Simulation summary

* aminated monoclinic HfO2(001) with 3.8 × 10¹⁴ cm⁻² bridging NH2 and 3.8 × 10¹⁴ cm⁻² bridging OH, F atom (in C4F5; bonded to C; F-C 1.36 Å) of reacted hexafluorobutadiene (split into C4F5 (on O) and F (on Hf)), coverage 0.95 per nm²: r2SCAN on r2SCAN+rVV10 geometries (remark: the surface is metastable, as it has a lower form; other products may be lower) Bader charge of F (ground state) -0.65 e